Computed values

Within r2SCAN, a nearest-neighbor P<sub>Si</sub>–S<sub>C</sub> pair in 4H-SiC (P6<sub>3</sub>mc) (4H polytype, charge +1, on the Si site with 4 C at 1.88 to 1.89 Å and the C site with 4 Si at 1.88 to 1.90 Å, atom: S with 3 Si at 2.14 to 2.15 Å and 1 P at 2.63 Å, part of the defect) is found to have a ground-state Bader charge of S of -1.49 e. One impact of a neutral 25 eV Cl atom on (100)-oriented Si slab with a 2×1 reconstruction and every dimer atom singly terminated by F (incident along the normal, on a line that passes 1.31 Å from Si 2.5 Å below the top and 0.63 Å from Si 3.9 Å below the top, slab at 0 K, at the moment of the greatest force on the projectile) was studied in r2SCAN molecular dynamics (remark: one trajectory, not a mean), where its force experienced by the projectile equals 25.8 eV/Å, its distance between the projectile and the nearest Si atom equals 1.59 Å, its signed depth of the projectile from the uppermost host atom (positive downward) equals 2.52 Å and its kinetic energy (KE) of the impinging particle equals 5.89 eV.